We ran DFT (r2SCAN) on the platinum palladium antimonide Pt$_4$Pd$_3$Sb (I4/mmm, No. 139) and found that its theoretical E$_g$ is 0.00 eV.
When the calcium yttrium lutetium oxide Ca$_2$Y$_3$LuO$_8$ (Cm, No. 8) is calculated with DFT (PBEsol) (remark: doubtful), the reciprocal of the direction-averaged inverse hole effective mass is 1.396 m₀.
When a neutral Cd-on-Sn antisite (site 2 of 2) in CdSn3Se4 (R-3m) (32-atom cell) is calculated with DFT (r2SCAN), the average displacement of first-nearest-neighbor atoms away from the defect site is -0.091 Å and the maximum host-atom displacement Δr$_{max}$ is 0.091 Å.
When the point defect Hf$_\text{La}$ in intermetallic LaScGa$_2$ (P4/mmm, No. 123) (substitution level 1/8) is calculated with MS-B86bl (remark: doubtful: it includes the strain energy of another functional's geometry), the energy of substitution is 1.40 eV.
We ran hybrid DFT (HSE06) on a (110)-oriented intermetallic Fe$_2$Ni$_3$Cu surface (P4/mmm, No. 123) (thickness t = 5.3 Å) and found that its net magnetization is 1.51 μ_B/atom.
We ran SevenNet-0+D3(BJ) (machine-learned potential) on W$_3$S$_4$Te$_2$ (Cm, No. 8) and found that its lowest q = 0 optical phonon frequency ν$_{opt}$ (minus sign if imaginary) is 51.82 1/cm.
When a film with its surfaces parallel to the (010) planes of intermetallic Mg$_3$Ga$_2$Al (~7 Å thick ({001} of the parent tetragonal lattice), outermost Mg replaced by Cd) is calculated with DFT (PBEsol), the mean nearest-neighbour distance is 2.814 Å, the vertical height h between the lowest and highest atoms is 4.662 Å and the substituent–host NN distance in the slab is 2.808 Å.
We ran hybrid DFT (HSE06) on a neutral Sr vacancy in SrMg2In6 (Immm) (36-atom cell) and found that its average DOS within approximately ±0.4 eV of the Fermi level is 0.323 states/eV per atom.
When the (010) surface of molybdenum ruthenium telluride Mo$_2$RuTe$_4$ (P$\bar{1}$, No. 2) (thickness t = 13.9 Å) is calculated with SCAN+rVV10 (remark: doubtful: it includes the strain energy of another functional's geometry), the surface energy per unit area is 0.39 J/m^2.
When RuRhPt2Co2Al6 (I4mm) is calculated with SevenNet-0 (machine-learned potential), the shear modulus (VRH average) is 42.57 GPa, the Young's modulus (Voigt–Reuss–Hill average) is 118.8 GPa, the maximum zone-centre vibrational frequency of the computational cell is 353.2 1/cm, the enthalpy of mixing ΔH$_{mix}$ from the P4mm end members RuPtCoAl$_3$ and RhPtCoAl$_3$ is -4.244 meV atom⁻¹, the Voigt-Reuss-Hill Poisson ratio ν$_{VRH}$ is 0.396 and the polycrystalline longitudinal sound velocity is 5.201 km s⁻¹.
When a (110)-oriented intermetallic CuZnBi surface (F$\bar{4}$3m, No. 216) (thickness t = 6.6 Å) is calculated with DFT (PBEsol), the surface energy per unit area is 0.62 J/m^2.
When Mn substituting for Ti in L12 TiPd3 (Pm-3m) (1 in 8) is calculated with hybrid DFT (HSE06), the energy of substitution is 0.02 eV.